Simulation summary

1. HgZrF6 (Fm-3m): r2SCAN meta-GGA compression modulus 71 GPa
2. Fr4CdNi3F12 (No. 166): r2SCAN+U electron effective mass for density of states calculations 0.79 m0, N_c at 300 K 1.8e+19 cm^-3, energy offset of the next same-spin conduction band 0.15 eV, m_h 47 m0, hole DOS effective mass 16 m0, N_v at 300 K 1.5e+21 cm^-3